Computed values

When gaseous Ni(OMe)2 (name: dimethoxonickel) is calculated with PBE0-D3(BJ)//ωB97X-D3(BJ) (remark: not checked against measurements), the vertical ionization potential is 9.21 eV, the E(neutral) − E(anion) with both at the neutral equilibrium geometry is 1.03 eV, the electron affinity E(optimized neutral) − E(optimized anion) is 1.41 eV and the VDE of the anion is 1.69 eV.